Computed values

When the initial uptake of (cyclopentadienyl)tris(dimethylamido)hafnium with no inhibitor on amorphous MoO3 with 4.1 OH per nm² (a model of molybdenum's native oxide) versus amorphous SiO2 with 4.1 OH per nm² (precursor at 10 Pa) is calculated with transition-state theory on HSE06-D3(BJ)//r2SCAN+rVV10 (no better than guessing on published processes) (remark: r2SCAN+rVV10 missed its lab check on sticking probabilities; first steps on ideal surfaces, not a film's selectivity; one patch of a glass that a learned potential made; the slab has a lower form; this approach missed its lab check on selectivity; uptake on oxidised Mo may be too high), the lg of the uptake rate on surface-oxidised Mo relative to that on SiO2, at 150 °C is 0.0, the lg of the uptake rate on surface-oxidised Mo relative to that on SiO2, at 250 °C is 0.0 and the lg of the uptake rate on surface-oxidised Mo relative to that on SiO2, at 350 °C is 0.0.